Simulation summary

Sc2Ti2N3 (R-3m) by DFT (r2SCAN) → ρ 4.57 g/cm3, signed distance to the hull of all other phases (positive above) 46 meV per atom, cohesive energy of the solid 6.37 eV/atom, density of states at the Fermi level 0.38 per eV per atom